formula; space group; case; functional; remark; result; measured
Y2IrNi; Amm2; (010) surface, 11.6 Å film; r2SCAN+rVV10; -; surface energy 1.67 J/m2; -
orthorhombic Co6IrPt; Pmmm, #47; -; DFT-PBEsol; -; "density of states within about 0.4 eV of the Fermi level 1.259 states/eV per atom; spin polarisation near the Fermi level -35.54 %; largest spin moment on one atom 1.770 μB"; -
tetragonal Ba2O6ScSn; P4/mmm, #123; -; r2SCAN+D3(BJ)-ATM; -; calculated band gap 0.00 eV; -
hexagonal CGaMnMo; P63mc, #186; Si_C defect, substituted fraction x = 1/8; DFT (r2SCAN); -; "density of states within about 0.4 eV of the Fermi level 0.437 states/eV per atom; spin polarisation near the Fermi level -18.32 %; net spin moment of the cell 16.86 μB; largest spin moment on one atom 2.985 μB"; -
rhombohedral Ni6V7; R-3m, #166; Nb_V defect (6-fold site), substituted fraction x = 1/28; DFT-PBEsol; -; substitution energy 0.64 eV; -
orthorhombic B2CoFe; Amm2, #38; Ni_Co defect, doped with 25% nickel, biaxially strained by +2% in the ordered crystal's own (100) plane; DFT-PBEsol; -; "lattice constant a 2.942 Å; lattice constant b 2.887 Å; lattice constant c 7.401 Å; mean distance from the doped site to its 7 nearest neighbours 2.149 Å; change in volume per atom 0.177 %"; -
orthorhombic Au3Pt; Pmmm, #47; (1 1 0) facet, 9.3 Å thick layer; DFT (r2SCAN); -; surface energy 1.06 J/m2; -
K2Mn3S4; P2/c; -; TM; not the ground state; "calculated widest gap near the Fermi level 0.568 eV; calculated gap between filled and empty levels 0.568 eV"; -
KNaEuNbO5; P4/nmm; Ru substituting for Nb, 1 in 4; DFT-PBEsol; -; "lattice constant a 5.680 Å; lattice constant c 8.138 Å; mean distance from the doped site to its 5 nearest neighbours 1.849 Å; change in volume per atom 0.092 %"; -
orthorhombic CuPbS3Y; Pnma, #62; Sb_Pb defect, substituted fraction x = 1/8; DFT-PBEsol; doubtful: the cells may differ in a second way, such as a distortion that only some of them made, so their differences needn't come from the stated change; substitution energy 1.82 eV; -
trigonal As2K5Rb; P3m1, #156; (11-20) facet, 5.8 Å thick layer; DFT-PBEsol; -; electron affinity 1.91 eV; -
cubic IrSiSr; P213, #198; (0 0 1) facet, 12.9 Å thick layer; r2SCAN+D3(BJ); -; surface energy 1.28 J/m2; -
monoclinic C2CsN5; C2/c, #15; -; BLYP; -; "calculated widest gap near the Fermi level 4.396 eV; calculated gap between filled and empty levels 4.396 eV"; -
tetragonal Co2Ga2Sr; P4/nmm, #129; (1 0 0) facet, 4.2 Å thick layer; hybrid DFT (HSE06); doubtful: it includes the strain energy of another functional's geometry; surface energy 0.19 J/m2; -
Zr2Si; P-62m; -; DFT (r2SCAN); -; density of states within about 0.2 eV of the Fermi level 0.619 states/eV per atom; -
trigonal Pb2SSnTe2; P3m1, #156; (11-20) facet, 11.0 Å thick layer; HISS; -; electron affinity 3.85 eV; -
cubic Bi2Pd; Fm-3m, #225; neutral v_Pd defect, Pd-rich case, periodic cell with 24 atoms; hybrid DFT (HSE06); doubtful: it includes the strain energy of another functional's geometry; defect formation energy 1.59 eV; -
tetragonal CuOSSc; P4/nmm, #129; -; DFT-PBEsol; -; volume 13.2 Å³/atom; -
Ag3Al; -; (11-20) film, about 9 Å thick, with Zn for the outermost Ag; DFT-PBEsol; -; work function 4.21 eV; -
monoclinic BaCuSe3Y; P21/m, #11; (0 1 0) facet, 4.1 Å thick layer; DFT (r2SCAN); -; ionization energy 4.87 eV; -
tetragonal As4MgSn2Zn; I-4, #82; -; DFT (r2SCAN); -; "lattice constant a 5.965 Å; lattice constant c 11.90 Å"; -
monoclinic Se2Si; P21/c, #14; S_Se defect (site 3 of 4), substituted fraction x = 1/32; HSE06+D3; -; "calculated widest gap near the Fermi level 3.439 eV; calculated gap between filled and empty levels 3.439 eV"; undoped Se2Si (phase not stated): band gap 2.4 eV
orthorhombic AuCsTe; Pmma, #51; (0 0 1) facet, 14.5 Å thick layer; PET-OMat-S (machine-learned potential); -; surface energy 0.05 J/m2; -
orthorhombic Ge3Ti2Zn; Amm2, #38; (1 1 0) facet, 7.7 Å thick layer; r2SCAN+D3(BJ); -; work function 4.27 eV; -